Computed values

formula  space group  system  method  result
TiCs₂O₃  No. 63  -  HSE06 hybrid DFT  calculated band-gap energy 5.01 eV
Co₂NdAsN  No. 63  -  r2SCAN meta-GGA  density 8.28 g cm⁻³; E_compound − E_competing phases -11 meV/atom; electronic density of states at the Fermi level N(EF) 0.52 per eV per atom
OsTaZr  No. 129  spin-orbit: if heavy  Eliashberg theory (on r²SCAN's linear response, with PBEsol's spin-orbit correction)  isotropic Eliashberg Tc 0.0 K; anisotropic Eliashberg Tc with the r2SCAN functional (incl. SOC correction, if any) 0.0 K; electron-phonon coupling constant 0.24; ω_log (r2SCAN, with any SOC correction) 16.4 meV; linear specific heat coefficient γel (r2SCAN, incl. any SOC correction) 3.65 mJ/(mol K²); r2SCAN λ⟨ω²⟩ with spin-orbit correction where applied 87 meV²
CdY₂S₄ thiospinel  -  -  r2SCAN meta-GGA  formation energy from the elements -1.95 eV per atom
La2In3Bi3  Pmmm  -  r²SCAN+rVV10  V/N 28.9 Å3/atom
Ni₁₁NbO₂₀B₄  No. 15  -  r²SCAN+U  calculated smallest direct gap 0.42 eV
BiHgSb  No. 160  -  HSE06, intrinsic part, bands filled at 300 K  HSE06 SHC 243 ħ/e S/cm; HSE06 intrinsic SHC for a spin current polarized along its flow direction 147 ħ/e S/cm
Sn₂Cd₂SbAs₃  No. 5  -  r²SCAN+rVV10  compression modulus 54 GPa
MgSnAsP  I212121  -  r²SCAN+rVV10  largest eigenvalue of κ_lat (r2SCAN, phonon BTE, T = 300 K) 13.13 W/m-K
calcium-ferrite-type Co₂CaO₄  -  -  r2SCAN meta-GGA  largest eigenvalue of κ_lat (r2SCAN, phonon BTE, T = 300 K) 49.36 W/m-K
SnTi₃N  No. 63  -  r2SCAN meta-GGA  shear modulus G 70 GPa; Young's modulus of elasticity 182 GPa
Sc₅S₆  No. 12  wavelength: 633, thickness: 10  DFT (PBEsol)  smallest principal value of ħω_p 4.00 eV; middle principal plasma frequency normalised by the highest 0.87; width of the transparency window above the lowest plasmon 0.22 eV; reflectivity at 633 nm 7 %; plasmonic figure of merit −ε′/ε″ at 633 nm 0.00; color coordinate L* 44
Al₂Te₂Se  No. 9  temperature: 300, mass of: Al, mass: 114.8  Boltzmann equation in r²SCAN+rVV10, with Al's mass set to 114.8  relative coherence contribution to the lattice thermal conductivity at 300 K (BTE, r2SCAN, one element's mass changed) 1.68 %; relative weight of four-phonon processes in the scattering of heat-conducting phonons at 300 K after changing the mass of one atomic species (r2SCAN Boltzmann transport) 10.7 %; phonon MFP at 50% κL accumulation at 300 K from the r2SCAN BTE with the atomic mass of one element modified 76.3 nm; lattice thermal conductivity along the a axis at 300 K from the Boltzmann transport equation in r2SCAN with the atomic mass of one element changed 4.41 W/m-K; b-axis lattice thermal conductivity at 300 K (BTE, r2SCAN) with the atomic mass of one element changed 3.32 W/m-K; lattice thermal conductivity along the c axis at 300 K (BTE, r2SCAN, one element's mass modified) 4.84 W/m-K
Pt₄CaNa  No. 216  -  r2SCAN meta-GGA  density 12.88 g cm⁻³; E_compound − E_competing phases -25 meV/atom; crystal binding energy relative to isolated atoms 5.10 eV per atom; electronic density of states at the Fermi level N(EF) 0.31 per eV per atom
TeSe₂  No. 5  -  HSE06 hybrid DFT  calculated smallest direct gap 1.25 eV
SnGe2O6  C2/c  (11-1) surface  r2SCAN meta-GGA  E_surf 0.91 J/m²